We ran r2SCAN+rVV10 on rock salt ZnO with Cd on 16.7% of the cation sites (stress-free, one quasi-random Zn40Cd8O48 cell) and found that its average Bader charge of Zn is 1.33 e, its average Bader charge of Cd is 1.26 e and its average Bader charge of O is -1.32 e.